{"compound": "Ti2TaNbCu8", "space_group": "C2/m", "system": "(010) plane strained biaxially by -1%", "method": "DFT (PBEsol)", "D(E) averaged from about 0.4 eV below to about 0.4 eV above EF [states/eV per atom]": 0.445, "energy difference ΔE with respect to the unstrained lattice [meV per atom]": 3.139, "average in-plane stress (tensile positive) [GPa]": -3.929}